With r²SCAN, we obtain for Ir3RhSi4Y2 (P-4m2) an avg. Bader vol. (Y) of 14.3 Å3, an avg. Bader vol. (Rh) of 18.8 Å3, an avg. Bader vol. (Ir) of 24.8 Å3 and an avg. Bader vol. (Si) of 10.9 Å3.